Calculated properties

Calculations on antisite silicon on the carbon sublattice paired with vanadium at the silicon position in 4H-silicon carbide (4H polytype, charge 0, spin 1/2, on the quasi-cubic site of C and the quasi-cubic site of Si, about C1 symmetry, nucleus: Si with 3 Si at 2.18 to 2.19 Å and 1 V at 2.28 Å, part of the defect, 2.28 Å from the atom with the most spin) with DD-PBE0 on HSE06 geometries (remark: the isotropic part lacks core polarization) yield an isotropic hyperfine interaction with the ²⁹Si nucleus of 40.5 MHz and an anisotropic HF interaction constant b for ²⁹Si (defined by A∥ = a + 2b) of 0.49 MHz.